* orthorhombic Sc6IrCo5 (space group Cmmm), uniaxially strained by +4.5% along [001]: SevenNet-0 (machine-learned potential) volume 16 Å³ per atom
* monoclinic RbNa2Tl3I6 (space group C2/m): vdW-DF-C09 hole mass (harmonic mean over directions) 0.813 m_e
* trigonal Pd2AuAgSn4 (space group P-3m1), uniaxial strain ∥ [0001]: +1.5%, transverse dimensions constant: r2SCAN (remark: doubtful) energy relative to the unstrained cell 1.778 meV/atom
* monoclinic W5Te8 (space group C2/m), uniaxially strained by -0.75% along [001]: optB88-vdW density of states within about 0.4 eV of the Fermi level 0.574 states/eV per atom